Computed values

We ran r²SCAN on a Zn atom (bonded to 4 O; 2.98 Å from the defect) at an O vacancy holding one H (charge +1; as H on metal; the missing O was bonded to 1 In, 1 Ga and 2 Zn; nearest metals Ga at 1.7 Å, In at 2.2 Å, Zn at 2.9 Å, Zn at 3.0 Å and Zn at 3.0 Å) in amorphous In-Ga-Zn-O (In:Ga:Zn = 3:1:2) (remark: such values missed their lab check; a learned potential made the glass; includes a lasting rearrangement of the glass) and found that its quadrupole coupling C_Q of ⁶⁷Zn is -18.9 MHz and its field-gradient asymmetry η is 0.46.
When the bond-breaking step that turns adsorbed AlHI₂ into adsorbed AlI₂ plus hydrogen adatom on Al/Ir-terminated IrAl(110) is calculated with rev-vdW-DF2, the Al-H distance in the transition state (breaking bond) is 3.03 Å, the magnitude of the transition state's imaginary frequency (rigid slab) is 291 cm-1, the net Bader charge on the adsorbate in the transition state is 0.46 e and the zero-point correction to the forward barrier is -0.07 eV.
When XeF₂/fluorinated α-Al₂O₃(0001) (15.3 bridging F nm⁻²) (undissociated, 0.73 molecules/nm²) is calculated with HSE06-D3//r²SCAN+rVV10 (remark: not checked against measurements), the adsorption energy (negative if bound) is -0.30 eV.
We ran HSE06//r²SCAN+rVV10 on a single N adatom on monolayer MoS2 (remark: the same calculation in r2SCAN+rVV10 missed its lab check on barriers; the adatom is metastable, as it's lower once it enters or rearranges the surface) and found that its hopping diffusion barrier in the easiest direction is 1.226 eV.